Computed values

Task: estimate the B1WC result for Cl<sub>6</sub>Rb<sub>2</sub>S [Fm-3m].
Answer: calculated E<sub>g</sub> 3.04 eV

Q: What does DFT (PBEsol) give for Mn4PtNi [Cmmm] (remark: doubtful)?
A: The cell volume per atom is 11.7 A^3/atom.

Q: What does DFT (r2SCAN) give for Br<sub>5</sub>CaClV [P1]?
A: The largest single-site spin moment (m<sub>max</sub>) is 1.071 μB.

Task: estimate the DFT-LDA result for MoN<sub>3</sub>W<sub>2</sub> [R32].
Answer: density of states within about 0.2 eV of the Fermi energy 0.500 states/eV per atom

Task: estimate the DFT-LDA result for Br<sub>4</sub>Rb<sub>2</sub>Te [I4/mmm] (same cell size and shape as Rb<sub>2</sub>SeBr<sub>4</sub>).
Answer: wavenumber of the lowest-lying optical phonon at the Brillouin zone centre (negative if imaginary) 15.10 cm-1

Q: What does DFT (r2SCAN) give for CsRhS<sub>2</sub> [Immm]?
A: The formation energy per atom is -0.83 eV per atom.

Q: What does DFT (r2SCAN) give for YGe3 [Cmcm] (+1.6% biaxial strain in the (010) plane)?
A: The density of states within about 0.2 eV of the Fermi energy is 0.312 states/eV per atom, the energy difference ΔE with respect to the unstrained lattice is 5.386 meV/atom and the avg. in-plane stress (+ = tension) is 2.548 GPa.

Task: estimate the DFT (PBEsol) result for Mg<sub>3</sub>Se<sub>4</sub>Sn [I-42m].
Answer: formation energy per atom -0.91 eV per atom

Q: What does DFT (r2SCAN) give for Cl<sub>6</sub>CsHgIn [P312]?
A: The electron effective mass is 0.77 m_0.

Task: estimate the DFT (r2SCAN) result for Cs<sub>2</sub>P<sub>2</sub>Sn [Ibam].
Answer: density 3.927 g/cm^3, mean NN distance 3.017 Å, unit-cell edge length a 7.678 Å, cell parameter along the b axis 14.50 Å, unit-cell parameter c 6.782 Å and average distance from the Sn site to its 4 nearest neighbors 2.549 Å

Q: What does DFT (r2SCAN) give for Si [Pbam]?
A: The wavenumber of the lowest-lying optical phonon at the Brillouin zone centre (negative if imaginary) is 97.97 cm-1, the average lattice thermal conductivity at 300 K is 64.12 W/(m K) and the average lattice thermal conductivity of the isotopically pure crystal at 300 K is 66.51 W/(m K).
As measured, Si (diamond cubic, Fd-3m) has a thermal conductivity of 150 W/(m K) (300 K).

Q: What does DD-r²SCANH give for GaAlN2 [R3m] (+1.2% biaxial strain in the (0001) plane)?
A: The calculated lowest direct bandgap is 4.359 eV.

Q: What does WC give for Hf2SnSiO8 [Cmm2] (on the lattice of Hf2SnTiO8)?
A: The calculated E<sub>g</sub> is 2.20 eV.

Q: What does SevenNet-l3i5 (machine-learned potential) give for Zr2TiSb [P4/mmm]?
A: The cell volume per atom is 20.9 A^3/atom.

Q: What does DFT-LDA give for Cu<sub>2</sub>InPt [I4/mmm]?
A: The calculated E<sub>g</sub> is 0.00 eV.

Task: estimate the MEAM (force field) result for B2 AlCo (under +4.5% shear between [001] and [110]).
Answer: energy difference ΔE with respect to the unstrained lattice 10.37 meV/atom and shear stress 6.361 GPa

Task: estimate the TM result for AlNSc<sub>3</sub> [Cmmm].
Answer: formation energy per atom -1.04 eV per atom

Task: estimate the LDA (VWN) result for SrCaLa4In2N2 [I4/mmm] (remark: doubtful: it includes the strain energy of another functional's geometry).
Answer: E<sub>mix</sub> (ref. SrLa<sub>2</sub>InN and CaLa<sub>2</sub>InN, both P4/mmm) 2.002 meV/atom

Task: estimate the WC result for AlO<sub>2</sub>STi<sub>4</sub> [P-6m2].
Answer: cell volume per atom 12.4 A^3/atom

Task: estimate the MS1 result for wurtzite GaP (uniaxial strain ε = -0.8% along [11-20]).
Answer: energy difference ΔE with respect to the unstrained lattice 0.740 meV/atom and uniaxial tensile stress (negative in compression) -1.495 GPa

Q: What does DFT-LDA give for Au<sub>3</sub>Ni [C2/m]?
A: The density of states within about 0.4 eV of the Fermi energy is 0.848 states/eV per atom.

Q: What does hybrid DFT (HSE06) give for K<sub>2</sub>Pb<sub>2</sub>Se<sub>4</sub>Sr [C2/m]?
A: The wavenumber of the lowest-lying optical phonon at the Brillouin zone centre (negative if imaginary) is 28.24 cm-1.

Task: estimate the hybrid DFT (HSE06) result for Ag<sub>2</sub>Cu<sub>2</sub>LaLuZn<sub>6</sub> [Imm2].
Answer: formation energy per atom -0.27 eV per atom

Task: estimate the hybrid DFT (HSE06) result for AuPtTi [P4/nmm].
Answer: cell volume per atom 16.1 A^3/atom